Calculated properties

adsorbate-free Ru(0001), band of the symmetric C-H stretch of CH3 bonded to C (one mode per cell) at the reacting site before the step Et* + H* → C2H6 (earlier: C2H6 dissociates at a bond to H), slab model with a cell area of 1.0 nm²
functional: rev-vdW-DF2
mean length of the stretching bonds: 1.104 Å